formula, system, theory, remark, thermodynamic charge transition level ε(+2/+1) referenced to the InP valence band maximum [eV]
P on In's site near the interface of Al2O3 on In-terminated InP(001), "0.9 Å into the InP from interface 1, the upper cation-terminated (001) face of InP against Al2O3, at a site bonded to 2 O + 2 P", HISS, one site in one model; a metastable level in HSE06; a charge may be bound only by the small cell; the same calculation in HSE06 missed its lab check, 1.55